| crystal | symmetry | measured | method | AFQMC cohesive energy [eV per atom] | relative correlation contribution to the cohesive energy [%] |
|---|---|---|---|---|---|
| AgMgF3 | R-3c | - | AFQMC on cohesion (with the RPA's size correction) | 4.192 | 27 |
| Cs₂CaBr₄ | I4/mmm, No. 139 | - | AFQMC on cohesion (with the RPA's size correction) | 3.50 | 24.3 |
| CsCO₂N₄ | P-1, No. 2 | - | AFQMC on cohesion (with the RPA's size correction) | 4.24 | 58 |
| dolomite-type SrSn(BO₃)₂ | - | - | AFQMC on cohesion (with the RPA's size correction) | 6.029 | 31 |
| MgZn3S4 | P-43m | - | AFQMC on cohesion (with the RPA's size correction) | 3.38 | 34 |
| CuZn2AlS4 | I-42m | - | AFQMC on cohesion (with the RPA's size correction) | 3.78 | 38 |
| Ba₂OTe | P4/nmm, No. 129 | - | AFQMC on cohesion (with the RPA's size correction) | 4.44 | 36 |
| AlSiO₃ | P-31m, No. 162 | - | AFQMC on cohesion (with the RPA's size correction) | 6.31 | 30 |
| BaZn₂F₆ | P-31m, No. 162 | - | AFQMC on cohesion (with the RPA's size correction) | 4.209 | 25 |
| RbSrCl3 | Pm-3m | - | AFQMC on cohesion (with the RPA's size correction) | 3.871 | 21 |
| AlGeO3 | P-31m | - | AFQMC on cohesion (with the RPA's size correction) | 5.69 | 34.6 |
| SrO2 | I4/mmm | - | AFQMC on cohesion (with the RPA's size correction) | 4.509 | 47 |
| MgIn₂Se₂S₂ | R-3m, No. 166 | - | AFQMC on cohesion (with the RPA's size correction) | 3.589 | 39 |
| Mg₂ZnO₃ | P-3m1, No. 164 | - | AFQMC on cohesion (with the RPA's size correction) | 4.66 | 33.1 |
| vacancy-ordered double perovskite rubidium hexachlorotellurate | - | - | AFQMC on cohesion (with the RPA's size correction) | 2.80 | 45.4 |
| Li₅AsSe₄Cl₂ | Amm2, No. 38 | - | AFQMC on cohesion (with the RPA's size correction) | 3.31 | 37.5 |
| rock-salt cadmium oxide | - | cohesive energy = 148 kcal/mol, or 3.21 eV per atom (six-coordinate structure) | AFQMC on cohesion (with the RPA's size correction) | 3.22 | 54 |
| CuAu-type InGaAs₂ | - | - | AFQMC on cohesion (with the RPA's size correction) | 3.20 | 49.6 |
| MgAl₂GeN₄ | Pmn2₁, No. 31 | - | AFQMC on cohesion (with the RPA's size correction) | 5.21 | 39 |
| rubidium sulfide (Rb₂S) | Pnma, No. 62 | Rb2S (antifluorite, Fm-3m): cohesive energy = 189 kcal/mol | AFQMC on cohesion (with the RPA's size correction) | 2.71 | 38 |
| BaCd₂(PO₄)₂ | R-3, No. 148 | - | AFQMC on cohesion (with the RPA's size correction) | 4.95 | 38 |
| ilmenite-type lithium metaarsenate | - | - | AFQMC on cohesion (with the RPA's size correction) | 4.37 | 50 |
| AlGeP | P3m1 | - | AFQMC on cohesion (with the RPA's size correction) | 4.18 | 41 |
| InSbS₄ | P2/m, No. 10 | - | AFQMC on cohesion (with the RPA's size correction) | 3.27 | 58.6 |